C14 HfOs₂ | r2SCAN | ΔHf -0.43 eV atom⁻¹
MgSn3Ge4Te8 (space group R3m) | r2SCAN+rVV10 | ΔHf -0.22 eV atom⁻¹
zinc-blende HgSe (space group F4̄3m) | r2SCAN | ΔHf -0.26 eV atom⁻¹ [experiment: formation enthalpy -58 kJ/mol (α, 298 K, average of high-temperature measurements, third law vapour pressure)]
trigonal Sc₂MoC₃ (space group P3̄m1) | r2SCAN | ΔHf -0.40 eV atom⁻¹
tetragonal Lu₃Se₄ (space group I4/mmm) | r2SCAN+rVV10 | ΔHf -2.01 eV atom⁻¹
tetragonal Ta₂Fe₄GaAl (space group P4/mmm) | r2SCAN | ΔHf -0.22 eV atom⁻¹
tetragonal Y₄Se₃S (space group P4/mmm) | r2SCAN+rVV10 | ΔHf -2.09 eV atom⁻¹
cubic Sc₃Ru₄In (space group Im3̄m) | revTPSS | ΔHf -0.40 eV atom⁻¹
RaMnO3 (space group P63/mmc) | HSE06 | ΔHf -2.24 eV atom⁻¹
monoclinic AgAlSeS (space group Cc) | HSE06 | ΔHf -0.83 eV atom⁻¹
orthorhombic Au₂InAlTe₄ (space group I222) | r2SCAN | ΔHf -0.35 eV atom⁻¹
cubic SrLa₃Te₄ (space group Pm3̄m) | r2SCAN | ΔHf -1.86 eV atom⁻¹
rhombohedral Ge₈Te₇Se (space group R3m) | r2SCAN+D4 | ΔHf -0.06 eV atom⁻¹
orthorhombic Ga₂BiSb₂ (space group Cmc2₁) | BEEF-vdW | ΔHf -0.10 eV atom⁻¹
monoclinic Sr₃Pb₂Ti₆SnO₁₈ (space group Cm) | r2SCAN | ΔHf -2.98 eV atom⁻¹
hexagonal Mg₃W₂Mo₃N₁₀ (space group P6₃/mmc) | r2SCAN | ΔHf -0.85 eV atom⁻¹